Computed values

DFT-PBEsol predicts that ordered Ge0.5Si0.5O2 (space group P321) (+1% (0001) biaxial strain) has an E_strained − E_unstrained of 0.546 meV/atom and a direction-averaged in-plane stress σ_ip (positive for tension) of 0.616 GPa.